crystal  symmetry  method  E_f [eV/atom]  observed
ZnAl2O4 spinel  Fd-3m  DFT-HSE06  -2.76  formation enthalpy = -2071.1 kJ/mol (cubic, 298 K)
CaIn2  P6_3/mmc, hexagonal  DFT-r2SCAN  -0.59  -
BaGe7N10  Pc  DFT-HSE06  -0.20  -
Sb8Se3  R-3m  rVV10  -0.11  -
Hf4NbGe4  Pnma, orthorhombic  DFT-r2SCAN  -0.77  -
AlTa2O6  P4_2/mnm, tetragonal  DFT-HSE06  -2.91  -
Dy2MgTiO6  P2_1/c, monoclinic  DFT-HSE06  -3.43  -
Ti4GaN2  P63/mmc  DFT-r2SCAN  -1.35  -
SrLaInO4  Pca2_1, orthorhombic  DFT-HSE06  -2.63  -
spinel MgSc2Te4  -  r2SCAN+rVV10  -1.32  -
Sr2FeUO6  P2_1/c, monoclinic  r2SCAN+U  -3.04  -
Sc3AsTe2  C2/c, monoclinic  DFT-r2SCAN  -1.42  -
Sr2Al2O5  Ima2, orthorhombic  DFT-HSE06  -3.03  -
MnFeGe  P-3m1  DFT-r2SCAN  -0.06  -
BiInSe3  P21/m  r2SCAN+rVV10  -0.55  -
Na2ZnIn3  Cm, monoclinic  DFT-r2SCAN  -0.18  -
Ba4OF3  R-3m, rhombohedral  DFT-r2SCAN  -2.79  -
Fe7Ti3O15  Cc, monoclinic  r2SCAN+U  -2.21  -
LaTe  P63/mmc  r2SCAN+rVV10  -1.76  LaTe (Fm-3m): formation enthalpy = -279.2 kJ/mol (298 K, Knudsen effusion mass spectrometry)
Zr3Fe8Sn  R3m  DFT-r2SCAN  -0.18  -
Tb2MgNi2  P4/mbm, tetragonal  vdW-DF-cx  -0.38  -
Rb2NiP2  Cmcm, orthorhombic  r2SCAN+rVV10  -0.56  -
SrAl2O4  P2_1, monoclinic  r2SCANh  -3.35  formation enthalpy = -2338.9 kJ/mol, or -3.463 eV/atom (298 K)
CaBi4O9  P2/c, monoclinic  DFT-r2SCAN  -1.41  -
Y5CdTe4  I4/m, tetragonal  r2SCAN+rVV10  -1.32  -
rock-salt CaTe  Fm-3m  r2SCAN+rVV10  -1.93  formation enthalpy = -65 kcal/mol (NaCl type, 298 K)
BaMoTeO5F2  P2_1/c, monoclinic  DFT-r2SCAN  -2.43  -
TiSe5  Cmcm, orthorhombic  r2SCAN+rVV10  -0.65  -
InGaS3  P6_1, hexagonal  r2SCANh  -0.83  -
SrMgFe(PO4)2  P-1, triclinic  r2SCAN+U  -2.78  -
BaNiS2  P4/nmm, tetragonal  r2SCAN+rVV10  -1.46  -
Cu2O  Pn-3m, cubic  DFT-HSE06  -0.49  formation enthalpy = -168.6 kJ/mol (cuprite, 298 K)